Simulation summary

formula	case	functional	remark	⁵⁷Fe isotropic HFC constant [MHz]	⁵⁷Fe dipolar hyperfine parameter A_dip (A∥ = A_iso + 2A_dip) [MHz]
gallium nitride (GaN)	arsenic–iron complex (As_N–Fe_Ga), charge -1, spin 2, about C1 symmetry, nucleus: Fe with 3 N at 1.98 to 2.08 Å and 1 As at 2.31 Å, part of the defect and with the most spin	hybrid DFT (HSE06)	transition-metal guests' couplings missed their lab check; the orbital term is left out, and may be large	-11.6	5.58